First-principles data

bare C54-TiSi2(001), surface Ti atom (bonded to 7 Si, and to N and Ti of the adsorbate; 0.2 Å above the adsorbate-free surface's top heavy atom) beside reacted Ti(NEtMe)4 (split into C9H24N3Ti (on Si and Ti) and C3H8N (on Ti)), coverage 0.64 per nm² | PBEsol ΔSCF on r2SCAN+rVV10 geometries (remark: its lab check passed, but had no case like this; the thin slab distorts; the surface is metastable, as it has a lower form; its calibration, in a metal, may not carry over; other products may be lower) | Ti 2p3/2 core-level binding energy (CLBE, Fermi-level reference, aligned to one measured peak) 454.14 eV
(001)-oriented anatase TiO2 after surface hydroxylation (4.7 × 10¹⁴ terminal OH groups/cm²), surface Ti atom (bonded to 5 O, and to O of the adsorbate; 1.4 Å below the adsorbate-free surface's top heavy atom) beside the adsorbed product of the step O-TiF3* + H2O → O-TiF2(OH)* + HF (earlier: TiF4 binds at O-H and loses F as HF), surface concentration Γ = 0.78 nm⁻² | HSE06 ΔSCF on r2SCAN+rVV10 geometries (remark: its lab check passed, but had no case like this; the real surface's full reconstruction is left out; its calibration, in a metal, may not carry over; the product may have lower forms; less sure for a transition metal in a compound) | Ti 2p3/2 core ionization energy (relative to the vacuum level of the surface with no adsorbate, calibrated using one experimental peak) 463.68 eV